Computed values

Calculations on Na2LiS3 (Amm2) (at 4.5 GPa) with PET-OMat-S+D3(BJ) (machine-learned potential) yield a volume of 17.6 Å³/atom.
Calculations on HZO (No. 88) with BLYP yield a theoretical smallest direct gap of 4.193 eV.
Experimentally, BaPbO3 (phase not stated) has a Debye temperature of 166 K (oxygen-deficient, n-type). Calculations on cubic barium metaplumbate with r²SCAN yield a longitudinal speed of sound in a polycrystal of 5.114 km/s, a transverse speed of sound in a polycrystal of 2.938 km/s and an elastic Debye temperature of 386.5 K.
With GGA-PBEsol, we obtain for AgCuN (Cmce) a density of 7.778 g/cm³, a mean distance to the nearest neighbour of 1.944 Å, a lattice constant a of 8.521 Å, a lattice constant b of 7.197 Å, a lattice constant c of 5.164 Å and a shortest distance from Ag to another atom of 2.142 Å.
With GGA-PBEsol, we obtain for Al3GaP4 (No. 8) (+3.6% uniaxial strain along [010], other dimensions held) a lowest optical phonon at the zone centre (negative if imaginary) of 92.11 cm⁻¹, a mean electronic relative permittivity of 9.067 and a long-wavelength refractive index (mean over directions) of 3.011.
Calculations on a 2D sheet of Mn2PBiS6 with HSE yield a largest spin moment on one atom of 4.143 μB.
With GGA-PBE, we obtain for TiRuO4 (P-421m) (-0.5% uniaxial strain along [001]) a lowest optical phonon at the zone centre (negative if imaginary) of 102.7 cm⁻¹.
Calculations on rock-salt barium selenide (No. 225) (+1.5% biaxial strain in the (001) plane) with GGA-PBEsol yield an energy relative to the unstrained cell of 4.747 meV/atom and a mean in-plane stress, positive in tension of 1.388 GPa.
Calculations on Ni2OSCl2 (No. 25) with revTPSS (remark: doubtful: it includes the strain energy of another functional's geometry) yield an energy of formation of -0.41 eV/atom.
Calculations on KLaHf2O6 (No. 25) with MACE-MPA-0+D3(BJ) (machine-learned potential) yield an energy of formation of -3.54 eV/atom.
Calculations on GeSn2ZnO4 (No. 44) (at 3 GPa) with r²SCAN+rVV10 yield a theoretical smallest direct gap of 1.675 eV.
With r²SCAN, we obtain for SrV3O8 (No. 11) a largest spin moment on one atom of 0.950 μB.
Experiment gives unstrained InGaO3 (β-Ga2O3 type, C2/m) a band gap of 3.3 eV (approximate). With HSE06@PBE, we obtain for InGaO3 (No. 161) (+3% uniaxial strain along [0001]) a theoretical smallest direct gap of 3.214 eV.
With GGA-PBEsol, we obtain for zirconium germanate (No. 13) a theoretical smallest direct gap of 3.569 eV.
Calculations on MnZn4S5 (No. 156) with MACE-MPA-0+D3(BJ) (machine-learned potential) yield a volume of 19.8 Å³/atom.
Calculations on YGaP2 (No. 156) with PW91 yield a mean electron mass of 0.11 m_e.
With HSE06@PBE, we obtain for KLiNb2O6 (No. 146) a theoretical band gap of 4.57 eV.
Calculations on CuMnO2 (P-1) with LAK (remark: doubtful) yield a hole mass (harmonic mean over directions) of 2.464 m_e.
With r²SCAN+rVV10, we obtain for GaAlP2 (P-4m2) a volume of 20.2 Å³/atom.
Calculations on calcite-type zinc carbonate (at 20 GPa) with HSE06@PBE yield a theoretical band gap of 6.11 eV.
With GGA-PBE, we obtain for MoReS4 (No. 187) a net moment of 0.08 μB/atom.
Calculations on HfSnS4 (No. 164) (+1.2% biaxial strain in the (0001) plane) with PBE+D3(BJ) yield an energy relative to the unstrained cell of 3.097 meV/atom and a mean in-plane stress, positive in tension of 1.834 GPa.
Experiment gives unstrained C (diamond, Fd-3m) a smallest direct gap of 7.02 eV (single crystal, 295 K, reflectance). Calculations on 4H diamond (carbon) (-0.8% uniaxial strain along [0001]) with GW (G0W0 from PBEsol) yield a theoretical smallest direct gap of 6.947 eV.
With GGA-PBEsol, we obtain for a 2D sheet of hafnium diselenide (+2.4% uniaxial strain in its plane, at right angles to a shortest lattice vector) a lowest optical phonon at the zone centre (negative if imaginary) of 95.94 cm⁻¹.
With PET-MAD-S 1.6 (machine-learned potential), we obtain for TiNiAl2 (Pmc21) (+3% biaxial strain in the (100) plane) an energy relative to the unstrained cell of 14.84 meV/atom and a mean in-plane stress, positive in tension of 5.283 GPa.
With HSE, we obtain for a 2D sheet of molybdenum ditelluride a theoretical band gap of 1.53 eV.
Calculations on antiperovskite Sc3AlC (Pm-3m) with r²SCAN (remark: doubtful) yield a density of states within about 0.2 eV of the Fermi level of 0.133 states/eV per atom.
Calculations on Sr3ZrTi2O9 (No. 164) (-1.5% uniaxial strain along [0001]) with rigid-ion Morse (force field) yield an energy relative to the unstrained cell of 2.331 meV/atom and a uniaxial stress, positive in tension of -3.893 GPa.
Calculations on Ti9Nb (No. 187) (+1.5% uniaxial strain along [0001]) with PET-MAD-S 1.6 (machine-learned potential) yield a volume of 17.7 Å³/atom.
Calculations on GaAl2SbAs2 (No. 119) with GGA-PBE yield a lattice constant a of 4.179 Å, a lattice constant c of 17.71 Å, a density of 4.244 g/cm³, a mean distance to the nearest neighbour of 2.534 Å, a shortest distance from Sb to its first shell of neighbours of 2.648 Å and a longest distance from Sb to its first shell of neighbours of 2.648 Å.
Calculations on SnWTe4 (P-6m2) (+1.5% biaxial strain in the (0001) plane) with rev-vdW-DF2 yield a lattice constant a of 3.678 Å, a lattice constant c of 14.87 Å, a density of 7.752 g/cm³, a mean distance to the nearest neighbour of 2.928 Å, a shortest distance from W to its first shell of neighbours of 2.767 Å and a longest distance from W to its first shell of neighbours of 2.767 Å.
With DFT-LDA, we obtain for a 2D sheet of GeBiSbS4 a lowest optical phonon at the zone centre (negative if imaginary) of 46.45 cm⁻¹.